Simulation summary

PBE0@PBE predicts that NaHTa2O6 (No. 146) has a calculated smallest direct gap of 6.233 eV.